{"formula": "TaPdCuIn", "sg": "F4̄3m", "xc": "vdW-DF-cx", "energy of formation [eV/atom]": -0.06}
{"formula": "RbKBa₂P₂", "sg": "P4̄m2", "xc": "RPA@r2SCAN", "energy of formation [eV/atom]": -0.80}